DFT results

Within HSE06-D3(BJ)//r2SCAN+rVV10, the etch step (*Ge)(*GeH)2GeBr + HF(g) → (*Ge)(*GeH)GeBrF + *GeH2 (HF breaking the Ge-Ge chain bond) on Ge(110) surface with each topmost Ge atom bonded to one H atom (lateral cell size: 1.36 nm²) (remark: r2SCAN+rVV10 missed its lab check on barriers) is found to have an activation barrier (from the adsorbed state) of 2.66 eV, a transition-state energy (relative to the separated reactants) of 2.40 eV and a reverse barrier of 1.21 eV.

Within r2SCAN molecular dynamics, one impact of a neutral 50 eV Ar atom on reconstructed bare β-Si3N4(0001) (incident at 75° from the normal, on a line that passes 0.98 Å from N at the top and 1.38 Å from Si 0.6 Å below the top, slab at 0 K) (remark: one trajectory, not a mean) is found to have a greatest depth of the Ar (below the host's highest atom, negative above it) of -1.32 Å, a closest approach of the projectile to any N atom of 1.63 Å, a closest approach of the projectile to any Si atom of 2.29 Å, a greatest recoil energy of any of the slab's Si atoms of 1.48 eV and a greatest recoil energy of any of the slab's N atoms of 5.89 eV.